Formula; Space group; Theory; Result
orthorhombic magnesium platinum oxide MgPtO2; Cmmm, #65; r²SCAN; "states at Fermi level with spin-orbit coupling 0.35 per eV per atom; cohesive energy with spin-orbit coupling 4.81 eV/atom"
rhombohedral La8PdAs3Te4; R-3m, #166; r2SCAN+rVV10; energy of formation -1.7 eV per atom